Q: What does r2SCAN give for La<sub>2</sub>YCo<sub>2</sub>B<sub>2</sub>N<sub>3</sub> [I4/mmm, no. 139]?
A: The quadrupole coupling size (B) is 0.934 MHz and the highest NQR line (B) is 0.467 MHz.

Task: estimate the r²SCAN+rVV10 result for C26H34Br2N2 [P-1].
Answer: quadrupole coupling size (Br) 542 MHz and highest NQR line (Br) 271 MHz

Q: What does r²SCAN+rVV10 give for C<sub>16</sub>H<sub>8</sub>BrClF<sub>3</sub>NO [P-1, no. 2]?
A: The quadrupole coupling size (N) is 3.94 MHz, the highest NQR line (N) is 3.04 MHz, the field gradient Vzz (Br) is 78.6 ×10²¹ V/m², the field gradient's asymmetry (Br) is 0.06, the quadrupole coupling size (Br) is 587 MHz and the highest NQR line (Br) is 294 MHz.

Task: estimate the r2SCAN result for Sr<sub>2</sub>PdZnAl<sub>6</sub> [R-3, no. 148].
Answer: quadrupole coupling size (Pd) 14.0 MHz, highest NQR line (Pd) 4.19 MHz, field gradient Vzz (Zn) -1.35 ×10²¹ V/m², field gradient's asymmetry (Zn) 0.00, quadrupole coupling size (Zn) 4.00 MHz and highest NQR line (Zn) 1.20 MHz

Q: What does r2SCAN give for LaCuZn2Al [Imm2]?
A: The quadrupole coupling size (Cu) is 3.29 MHz, the highest NQR line (Cu) is 1.65 MHz, the field gradient Vzz (Al) is -1.53 ×10²¹ V/m², the field gradient's asymmetry (Al) is 0.46, the quadrupole coupling size (Al) is 5.41 MHz and the highest NQR line (Al) is 1.57 MHz.

Q: What does r²SCAN+rVV10 give for KNaZrCl6 [P-31c]?
A: The quadrupole coupling size (Na) is 0.499 MHz, the highest NQR line (Na) is 0.249 MHz, the field gradient Vzz (Zr) is -0.35 ×10²¹ V/m², the field gradient's asymmetry (Zr) is 0.00, the quadrupole coupling size (Zr) is 1.48 MHz and the highest NQR line (Zr) is 0.445 MHz.

Q: What does r2SCAN give for La<sub>2</sub>Rh<sub>4</sub>CuSb<sub>3</sub> [P-4m2, no. 115]?
A: The quadrupole coupling size (Cu) is 6.31 MHz and the highest NQR line (Cu) is 3.16 MHz.

Q: What does r²SCAN+rVV10 give for ZnMnGa<sub>4</sub>Se<sub>8</sub> [P-4, no. 81]?
A: The quadrupole coupling size (Mn) is 4.48 MHz and the highest NQR line (Mn) is 1.34 MHz.